* AlRh [No. 221], Al-site Si (Si_Al): PBEsol on r2SCAN geometries (remark: not checked against measurements) solution energy of Si relative to bulk Si and bulk Al 0.80 eV
* an extra Pt atom in fluorosilicate glass (SiOF) with 7% F, charge -1, Fermi level at mid-gap, mean over cells' lowest sites: PBEsol on r2SCAN geometries (remark: not checked against measurements; the glass is a bond-switching model) dissolution energy relative to bulk Pt 5.64 eV, E_sol (ref. free Pt atom) -0.77 eV
* interstitial In in a-SiOₓ with stoichiometry parameter x = 1.75, q = +1, midgap Fermi level, mean over the most stable site in each supercell: HSE06 on r2SCAN geometries (remark: not checked against measurements; the glass is a bond-switching model) E_sol (ref. free In atom) -1.16 eV
* Ta2C [P-3m1], interstitial Be: DFT-r2SCAN (remark: not checked against measurements) dissolution energy of Be, referenced to bulk Be 1.93 eV
* AlCTi2 [No. 194], Al-site Zr (Zr_Al): optB86b-vdW on r2SCAN geometries (remark: not checked against measurements) solution energy of Zr relative to bulk Zr and bulk Al 1.25 eV
* additional molybdenum atom in the amorphous TeO2 matrix, q = +3, midgap Fermi level, mean over the most stable site in each supercell: HSE06 on r2SCAN geometries (remark: not checked against measurements; a learned potential made the glass) E_sol (ref. free Mo atom) -6.66 eV
* NbC [Fm-3m], Y on Nb's site: RPBE on r2SCAN geometries (remark: not checked against measurements; the ideal crystal is unstable in this method) solution energy of Y relative to bulk Y and bulk Nb 0.82 eV
* NNb [No. 187], Be in an interstitial position (Be_i): optB86b-vdW on r2SCAN geometries (remark: not checked against measurements) dissolution energy of Be, referenced to bulk Be 2.12 eV
* Ni2Si [No. 62], Si-site Be (Be_Si), element-rich limits at μ_i = μ_i(pure element) or where a vacancy formation energy reaches zero, other compounds neglected: DFT-r2SCAN (remark: not checked against measurements) defect formation energy of dissolved Be, Ni-rich chemical potentials, bulk Be reference -1.18 eV, defect formation energy of dissolved Be, Si-rich chemical potentials, bulk Be reference 0.40 eV
* Ta4N3 [I4/mmm], Cu on N's site, vacancy-ordered rock-salt structure, the lowest of the inequivalent sites: optB86b-vdW on r2SCAN geometries (remark: not checked against measurements) defect formation energy of dissolved Cu, chemical potentials set by bulk Cu and N2 5.72 eV
* Ta2N [P-31m], Y on Ta's site, rich limits set by the pure elements or spontaneous vacancies, ignoring other compounds: PBEsol on r2SCAN geometries (remark: not checked against measurements) defect formation energy of dissolved Y, Ta-rich chemical potentials, bulk Y reference 0.51 eV, defect formation energy of dissolved Y, N-rich chemical potentials, bulk Y reference -1.08 eV
* RuTi [No. 221], Ti-site La (La_Ti): RPBE on r2SCAN geometries (remark: not checked against measurements) solution energy of La relative to bulk La and bulk Ti 3.47 eV
* amorphous phase of Zr2Al2O7, one triplet O2 molecule, lowest-energy site in one cell, centered 1.71 Å from the nearest atom of the pristine glass, shortest O–O contact 2.21 Å: r2SCAN on r2SCAN+rVV10 geometries (remark: not checked against measurements; a learned potential made the glass; the search can miss sites where the gas takes an electron or reacts; the gas is partly an ion, which semilocal DFT favours; some of the gas's spin passes to the glass) dissolution energy (referenced to the free gas, negative if favorable) 1.89 eV
* TaSi2 [P6222], interstitial O, most stable site, O taken from O2 gas: r2SCAN+rVV10 on rescaled r2SCAN geometries (remark: not checked against measurements) energy of solution ΔE_sol (ZPE not included) -0.18 eV, zero-point-corrected dissolution energy (zero-point term from r²SCAN) -0.14 eV
* CNTi2 [No. 141], Ti-site Na (Na_Ti), atomically ordered alloy: RPBE on r2SCAN geometries (remark: not checked against measurements) solution energy of Na relative to bulk Na and bulk Ti 4.83 eV
* Si2Ti [No. 70], Ti-site Sc (Sc_Ti): PBEsol on r2SCAN geometries (remark: not checked against measurements) solution energy of Sc relative to bulk Sc and bulk Ti 0.83 eV
* TiSi [Pnma], Al on Ti's site: RPBE on r2SCAN geometries (remark: not checked against measurements) solution energy of Al relative to bulk Al and bulk Ti 2.67 eV
* TaN [P-62m], Cu on N's site, rich limits set by the pure elements or spontaneous vacancies, ignoring other compounds: RPBE on r2SCAN geometries (remark: not checked against measurements; may not be converged with the cell's size) defect formation energy of dissolved Cu, Ta-rich chemical potentials, bulk Cu reference 4.59 eV, defect formation energy of dissolved Cu, N-rich chemical potentials, bulk Cu reference 6.56 eV
* added Ti atom in a-SiCN:H (H content 21 at.%), q = +2, midgap Fermi level, mean over the most stable site in each supercell: r2SCAN+rVV10 on r2SCAN geometries (remark: not checked against measurements; the glass is a bond-switching model; the guest binds to a flaw of the glass in some cells) dissolution energy relative to bulk Ti -1.06 eV, E_sol (ref. free Ti atom) -5.94 eV
* additional rhodium atom in the amorphous GeS2 matrix, q = +2, midgap Fermi level, mean over the most stable site in each supercell: HSE06 on r2SCAN geometries (remark: not checked against measurements; a learned potential made the glass; the guest binds to a flaw of the glass in some cells; an electronic state is unsure; charge or spin leaves the guest in some cells; the glass settled further in some cells) E_sol (ref. free Rh atom) -2.98 eV
* amorphous InGaZnO4, one Ar atom, at one cell's lowest site, centred 2.1 Å from the nearest atom of the undisturbed glass, closest contact Ar to O 2.70 Å: r2SCAN on r2SCAN+rVV10 geometries (remark: not checked against measurements; a learned potential made the glass; bonds of the glass change) dissolution energy (referenced to the free gas, negative if favorable) 1.94 eV
* MoSi2 [No. 139], Si-site Ca (Ca_Si): DFT-r2SCAN (remark: not checked against measurements; may not be converged with the cell's size) solution energy of Ca relative to bulk Ca and bulk Si 3.63 eV
* NV2 [No. 162], O bound to the V vacancy, O with 5 V and 2 N neighbors, incl. V vacancy formation, μ_O from H2O with H2 as product, μ_V from pure V: RPBE on rescaled r2SCAN geometries (remark: not checked against measurements) energy of solution ΔE_sol (ZPE not included) 2.13 eV, zero-point-corrected dissolution energy (zero-point term from r²SCAN) 1.94 eV
* AlOs [No. 221], Os-site Na (Na_Os): PBEsol on r2SCAN geometries (remark: not checked against measurements) solution energy of Na relative to bulk Na and bulk Os 2.28 eV
* NbSi2 [No. 180], Na in an interstitial position (Na_i): PBEsol on r2SCAN geometries (remark: not checked against measurements; it pushes an atom of Si off its site) dissolution energy of Na, referenced to bulk Na 6.28 eV
* Nb2N [P-31m], interstitial F, most stable site, F taken from F2 gas: PBEsol on rescaled r2SCAN geometries (remark: not checked against measurements) energy of solution ΔE_sol (ZPE not included) -0.40 eV, zero-point-corrected dissolution energy (zero-point term from r²SCAN) -0.34 eV
* CHf [No. 225], Hf-site Re (Re_Hf): optB86b-vdW on r2SCAN geometries (remark: not checked against measurements) solution energy of Re relative to bulk Re and bulk Hf 3.13 eV
* CMo2 [No. 60], Mo-site Na (Na_Mo), element-rich limits at μ_i = μ_i(pure element) or where a vacancy formation energy reaches zero, other compounds neglected: RPBE on r2SCAN geometries (remark: not checked against measurements) defect formation energy of dissolved Na, Mo-rich chemical potentials, bulk Na reference 2.68 eV, defect formation energy of dissolved Na, C-rich chemical potentials, bulk Na reference 2.41 eV
* Pd2Si [P-62m], Hf on Si's site, the lowest of the inequivalent sites, rich limits set by the pure elements or spontaneous vacancies, ignoring other compounds: RPBE on r2SCAN geometries (remark: not checked against measurements) defect formation energy of dissolved Hf, Pd-rich chemical potentials, bulk Hf reference -1.71 eV, defect formation energy of dissolved Hf, Si-rich chemical potentials, bulk Hf reference 0.27 eV
* extra Co atom in amorphous phosphosilicate with eight Si per P, q = +1, midgap Fermi level, mean over the most stable site in each supercell: r2SCAN+rVV10 on r2SCAN geometries (remark: not checked against measurements; the glass is a bond-switching model) dissolution energy relative to bulk Co 1.96 eV, E_sol (ref. free Co atom) -2.94 eV
* CMo [No. 187], Mo-site Ca (Ca_Mo): optB86b-vdW on r2SCAN geometries (remark: not checked against measurements) solution energy of Ca relative to bulk Ca and bulk Mo 4.94 eV
* amorphous phase of LaAlO3, one Ne atom, most favorable site in one cell, center to nearest glass atom 2.54 Å before insertion, shortest contact after insertion 2.65 Å for Ne–O: PBE0-D3(BJ) on r2SCAN+rVV10 geometries (remark: not checked against measurements; a learned potential made the glass) dissolution energy (referenced to the free gas, negative if favorable) 0.24 eV